DFT results

- ordered CdS0.2Se0.8 (R-3m, #166): PBEsol calculated bandgap energy 0.00 eV
- Mg2ZrGeO6 (R3): r2SCAN calculated bandgap energy 4.92 eV
- lead hafnium tin oxide (Pb2HfSnO6) (P4/mmm, #123), at 16 GPa: PBEsol calculated bandgap energy 2.48 eV
- Sn2Ge2SSe3 (Pm, #6), +3.6% shear strain between [010] and [001]: mBJ calculated bandgap energy 0.86 eV
- ordered Hf0.5Zr0.5S2 (P-3m1, #164): LDA calculated bandgap energy 0.57 eV
- lead zirconium titanium oxide (Pb2ZrTiO6) (I4mm, #107): LDA calculated bandgap energy 2.19 eV
- tin sulfide (SnS), freestanding sheet: PBE calculated bandgap energy 1.48 eV
- Zr2Ge2SeO (P4mm, #99), on the lattice of Zr2Ge2SO: r2SCAN calculated bandgap energy 0.00 eV